DFT results

Compound  Symmetry  System  Theory  Remark  Result  measured
trigonal MnS2  P-3m1  -  hybrid DFT (HSE06)  -  largest local spin magnetic moment μ_spin 3.391 Bohr magnetons  MnS2 (Pa-3): ordered moment = 5 μB (for Mn, 4.2 K)
tetragonal GdAsO4  I41/amd  sheared by +3.38% between the [110] and [001] axes  DFT (r2SCAN)  -  largest local spin magnetic moment μ_spin 6.934 Bohr magnetons; strain energy 2.824 meV per atom; tangential stress 1.974 GPa  -
orthorhombic FeBr4  Cmmm  -  rev-vdW-DF2  -  largest local spin magnetic moment μ_spin 1.907 Bohr magnetons  -
tetragonal MnRb2F4  I4/mmm  -  DFT (PBEsol)  doubtful: two programs disagree under PBEsol  largest local spin magnetic moment μ_spin 4.276 Bohr magnetons  -
rhombohedral RhZnF6  R-3  +1.6% equibiaxial strain in (0001)  HISS  -  largest local spin magnetic moment μ_spin 0.719 Bohr magnetons; strain energy 0.674 meV per atom; avg. in-plane stress (+ = tension) 0.526 GPa  -
trigonal PtCoCaO6  P312  lattice parameters set to CaIrPtO6 values  DFT (PBEsol)  doubtful: two programs disagree under PBEsol  largest local spin magnetic moment μ_spin 1.057 Bohr magnetons  -
beta-Co2As2O7  C2/m  P = 15 GPa  optB88-vdW+U  -  largest local spin magnetic moment μ_spin 2.730 Bohr magnetons  -
rhombohedral RuNaF6  R-3  +1% equibiaxial strain in (0001)  DFT (LDA)  -  largest local spin magnetic moment μ_spin 2.030 Bohr magnetons  -
monoclinic Ta2MnO6  C2/m  -  PBEsol+SOC  -  largest local spin magnetic moment μ_spin 4.474 Bohr magnetons; maximum absolute m_orb over all atomic sites 0.005 Bohr magnetons  -
triclinic SnMnF6  P-1  -  DFT (r2SCAN)  -  largest local spin magnetic moment μ_spin 4.427 Bohr magnetons  -
rhombohedral MoLi2NaF6  R-3  [0001] axis strained by +3%, remaining dimensions unchanged  DFT (LDA)  -  largest local spin magnetic moment μ_spin 2.506 Bohr magnetons  -
tetragonal MnLa2O4  I4/mmm  P = 16 GPa  r2SCAN+rVV10  -  largest local spin magnetic moment μ_spin 2.764 Bohr magnetons  -
MnO  Cmc21  -2% biaxial strain in the (001) plane  TASK  -  largest local spin magnetic moment μ_spin 4.474 Bohr magnetons  unstrained MnO (phase not stated): ordered moment = 4.58 μB (for Mn, type-II antiferromagnetic phase)
tetragonal NiLiBr4  I-4  -  DFT (LDA)  -  largest local spin magnetic moment μ_spin 1.364 Bohr magnetons  -
Sc2CrS4  C2/m  -  hybrid DFT (HSE06)  -  largest local spin magnetic moment μ_spin 3.587 Bohr magnetons  -
cubic FeLaF6  Fm-3m  +0.8% equibiaxial strain in (110)  PBEsol+U  -  largest local spin magnetic moment μ_spin 4.521 Bohr magnetons  -
BaNiZnBr6  P312  -  DFT (LDA)  -  largest local spin magnetic moment μ_spin 1.316 Bohr magnetons  -
tetragonal TlMn2AgTe4  I-42m  -  DFT (LDA)  -  largest local spin magnetic moment μ_spin 3.969 Bohr magnetons; m_h* (harmonic average over directions) 1.399 m_0  -
EuOH  R-3m  -4.5% biaxial strain in the (0001) plane  DFT (LDA)  -  largest local spin magnetic moment μ_spin 6.077 Bohr magnetons  -
rhombohedral FeVF6  R-3  -  hybrid DFT (HSE06)  -  largest local spin magnetic moment μ_spin 4.279 Bohr magnetons  -
rhombohedral MoCoF6  R-3  -  hybrid DFT (HSE06)  not the ground state  largest local spin magnetic moment μ_spin 2.758 Bohr magnetons  -
hexagonal WTiS2Te2  P-6m2  [11-20] axis strained by +2%, remaining dimensions unchanged  DFT (r2SCAN)  -  largest local spin magnetic moment μ_spin 0.101 Bohr magnetons  -
orthorhombic NiMgO2  Pmmm  uniaxial strain ε = -3% along [001]  DD-RSH-CAM  -  largest local spin magnetic moment μ_spin 1.806 Bohr magnetons  -
trigonal InVSbF6  P3  -  TASK  -  largest local spin magnetic moment μ_spin 2.786 Bohr magnetons  -